NiAg2CuIr3 (Cm)
functional: r²SCAN
E_form: 0.4 eV/atom

CoNiPt2 (P-1)
functional: HSE
remark: doubtful: it includes the strain energy of another functional's geometry
E_form: -0.3 eV/atom

Zr3C2N (P-3m1)
functional: r²SCAN
E_form: -1.4 eV/atom

HgSb2S2Cl2 (C2/m)
functional: PET-OMat-S (machine-learned potential)
remark: doubtful: it relaxed to a cell whose proportions differ from the given one's by over 8%
E_form: -0.5 eV/atom

Au8Sb (I4/mmm)
functional: MS0
remark: doubtful: it includes the strain energy of another functional's geometry
E_form: 0.0 eV/atom

PdAg8 (I4/mmm)
functional: N12
E_form: 0.0 eV/atom

monoclinic lanthanum orthotantalate
functional: r²SCAN
E_form: -3.6 eV/atom

Cd2HgSSeTe (C2)
functional: GGA-PBEsol
remark: doubtful: it relaxed to a cell whose proportions differ from the given one's by over 8%
E_form: -0.4 eV/atom

Sc3Pd2Zn3 (P-62m)
functional: r2SCAN+D3(BJ)
E_form: -0.6 eV/atom

Zr3Ti2NbN6 (P3m1)
functional: r²SCAN
E_form: -1.8 eV/atom

RuPdZnGa (F-43m)
functional: r2SCAN+rVV10
E_form: -0.4 eV/atom

Sc3Ru3Ge2Si (P-62m)
functional: r2SCAN+SOC
remark: doubtful: it includes the strain energy of another functional's geometry
E_form: -1.0 eV/atom